With DFT-PBEsol, we obtain for Co<sub>4</sub>Al<sub>3</sub>Ge in No. 47 a DOS within ~0.4 eV of E<sub>F</sub> of 0.531 states/eV per atom, a DOS spin polarization near E<sub>F</sub> of 24.75 % and a maximum local spin moment of 0.445 μB. With DFT-r2SCAN, we obtain for Zr<sub>3</sub>Ge in No. 1 a DOS within ~0.4 eV of E<sub>F</sub> of 0.914 states/eV per atom. Calculations on Ba2Pd4Sn3Bi in P-4m2 with rev-vdW-DF2 yield a DOS within ~0.4 eV of E<sub>F</sub> of 0.523 states/eV per atom. Calculations on a neutral Bi-on-Cd antisite (site 2 of 2) in CdBiSb in P1 (36-atom cell) with DFT-r2SCAN yield a DOS within ~0.4 eV of E<sub>F</sub> of 0.391 states/eV per atom. Calculations on a neutral Si vacancy (site 2 of 3) in Ta4MoSi3C8 in P3m1 (48-atom cell) with vdW-DF3-opt1 yield a DOS within ~0.4 eV of E<sub>F</sub> of 0.388 states/eV per atom. With r²SCAN+SOC, we obtain for an I atom occupying a Br lattice site (I<sub>Br</sub>) (site 1 of 2) in Sc<sub>4</sub>BBr<sub>3</sub>Cl<sub>2</sub> in No. 2 (sublattice concentration 1/9) a DOS within ~0.4 eV of E<sub>F</sub> of 0.379 states/eV per atom. Calculations on Ta substituting for Nb in ZrNb2P in Cmcm (1 in 12) with r²SCAN+SOC yield a DOS within ~0.4 eV of E<sub>F</sub> of 0.469 states/eV per atom. With WC, we obtain for a Hg atom occupying an In lattice site (Hg<sub>In</sub>) in β-W-type Nb<sub>3</sub>In (sublattice concentration 1/8) a DOS within ~0.4 eV of E<sub>F</sub> of 1.326 states/eV per atom. Calculations on Mn3FeCoGe3 in P6322 with rMS-RPBEl yield a DOS within ~0.4 eV of E<sub>F</sub> of 0.647 states/eV per atom, a DOS spin polarization near E<sub>F</sub> of -47.58 % and a maximum local spin moment of 3.198 μB. With rVV10, we obtain for a neutral S-on-Se antisite (site 3 of 3) in Nb2SSe3 in P-6m2 (36-atom cell) a DOS within ~0.4 eV of E<sub>F</sub> of 0.753 states/eV per atom. Calculations on a Fe atom occupying a Ga lattice site (Fe<sub>Ga</sub>) in V<sub>8</sub>Ga<sub>2</sub>C<sub>3</sub>N<sub>3</sub> in No. 164 (25% Fe doping) with r²SCAN+rVV10 (remark: doubtful) yield a DOS within ~0.4 eV of E<sub>F</sub> of 0.624 states/eV per atom, a DOS spin polarization near E<sub>F</sub> of 8.96 %, a total spin moment m<sub>s</sub> of the cell of 3.163 μB and a maximum local spin moment of 2.942 μB. Calculations on Ti<sub>2</sub>Al in No. 62 with DFT-PBEsol yield a DOS within ~0.4 eV of E<sub>F</sub> of 1.007 states/eV per atom. With v2-sregTM, we obtain for Ti2MoRu in P4/mmm a DOS within ~0.4 eV of E<sub>F</sub> of 0.874 states/eV per atom. With HSE03, we obtain for Hf<sub>3</sub>TiCrN<sub>4</sub> in No. 8 a DOS within ~0.4 eV of E<sub>F</sub> of 0.313 states/eV per atom, a DOS spin polarization near E<sub>F</sub> of -14.52 % and a maximum local spin moment of 2.545 μB. With LDA (VWN), we obtain for a neutral interstitial H atom (H<sub>i</sub>) in La<sub>2</sub>Rh<sub>3</sub>Al in No. 166 (cell size N<sub>atoms</sub> = 24) a DOS within ~0.4 eV of E<sub>F</sub> of 0.450 states/eV per atom. With DFT-HSE06, we obtain for a neutral Mg-on-Si antisite (Mg<sub>Si</sub>) in MgLaCu<sub>2</sub>Si<sub>2</sub> in No. 12 (cell size N<sub>atoms</sub> = 24) a DOS within ~0.4 eV of E<sub>F</sub> of 0.263 states/eV per atom. With DFT-PBEsol, we obtain for Au<sub>4</sub>In<sub>3</sub>Sn<sub>3</sub>Sb<sub>2</sub> in No. 8 a DOS within ~0.4 eV of E<sub>F</sub> of 0.411 states/eV per atom. With TM, we obtain for a Pt atom occupying an Ag lattice site (Pt<sub>Ag</sub>) (site 2 of 4) in Ag<sub>7</sub>Cu<sub>2</sub> in No. 164 (sublattice concentration 1/28) a DOS within ~0.4 eV of E<sub>F</sub> of 0.277 states/eV per atom. With HISS, we obtain for a neutral Ge-on-Si antisite (Ge<sub>Si</sub>) in GeSiC<sub>3</sub> in No. 8 (cell size N<sub>atoms</sub> = 50) a DOS within ~0.4 eV of E<sub>F</sub> of 0.055 states/eV per atom. Calculations on an Au atom occupying a Pt lattice site (Au<sub>Pt</sub>) (site 1 of 4) in RuPt<sub>9</sub>Pd<sub>2</sub> in No. 123 (sublattice concentration 1/18) with TM yield a DOS within ~0.4 eV of E<sub>F</sub> of 1.415 states/eV per atom. Calculations on Ti<sub>10</sub>Sn<sub>7</sub> in No. 162 with DFT-HSE06 yield a DOS within ~0.4 eV of E<sub>F</sub> of 0.594 states/eV per atom. With DFT (LDA), we obtain for Ta2WVS8 in P-6m2 (remark: doubtful) a DOS within ~0.4 eV of E<sub>F</sub> of 0.519 states/eV per atom. With DFT-HSE06, we obtain for YPt<sub>6</sub>Ga in No. 123 a DOS within ~0.4 eV of E<sub>F</sub> of 0.485 states/eV per atom. With DFT-PBEsol, we obtain for Pt<sub>5</sub>Al<sub>3</sub> in No. 55 a DOS within ~0.4 eV of E<sub>F</sub> of 0.291 states/eV per atom. Calculations on NbReS<sub>2</sub>Te<sub>2</sub> in No. 44 with r²SCAN+SOC yield a DOS within ~0.4 eV of E<sub>F</sub> of 0.485 states/eV per atom. With DFT-PBEsol, we obtain for a neutral La vacancy (V<sub>La</sub>) (14-fold site) in La<sub>5</sub>Ag<sub>2</sub>In in No. 140 (cell size N<sub>atoms</sub> = 32) a DOS within ~0.4 eV of E<sub>F</sub> of 1.304 states/eV per atom. With SG4, we obtain for TaSe<sub>2</sub> in No. 187 a DOS within ~0.4 eV of E<sub>F</sub> of 0.665 states/eV per atom. Calculations on Pt<sub>5</sub>Cu<sub>3</sub> in No. 166 with BEEF-vdW yield a DOS within ~0.4 eV of E<sub>F</sub> of 0.784 states/eV per atom. Calculations on As substituting for S in Cu3SbS4 in P-43m (25% As) with sX-LDA yield a DOS within ~0.4 eV of E<sub>F</sub> of 0.350 states/eV per atom. With DFT-r2SCAN, we obtain for a neutral N vacancy (V<sub>N</sub>) (next to 3 Nb, 2 Ta and 1 Ti) in Ti<sub>3</sub>Ta<sub>2</sub>Nb<sub>2</sub>N<sub>7</sub> in No. 8 (cell size N<sub>atoms</sub> = 42) a DOS within ~0.4 eV of E<sub>F</sub> of 0.479 states/eV per atom. With DFT-r2SCAN, we obtain for B11 TiAg a DOS within ~0.4 eV of E<sub>F</sub> of 0.512 states/eV per atom. Calculations on ScNiZn<sub>3</sub> in No. 221 with DFT-PBEsol yield a DOS within ~0.4 eV of E<sub>F</sub> of 0.556 states/eV per atom.